FePt2Zr (space group #123) was studied in DFT-r2SCAN, where its volume equals 16 Å³/atom.

Hf2Pt2AlBi (space group I-42d) was studied in DFT-r2SCAN, where its electron mass (in the ab plane) equals 0.60 m_e and its electron mass (along c) equals 0.98 m_e.

C6H20N2O8P2 (space group P21/c) was studied in r2SCAN+rVV10, where its mean Bader basin volume (C) equals 7.7 Å³, its mean Bader basin volume (H) equals 4.1 Å³, its mean Bader basin volume (P) equals 2.9 Å³, its mean Bader basin volume (O) equals 17.4 Å³ and its mean Bader basin volume (N) equals 13.3 Å³.

Within DFT-r2SCAN, BiMg2ZrO6 (space group R3) is found to have a mean electron effective mass of 1.30 m_e.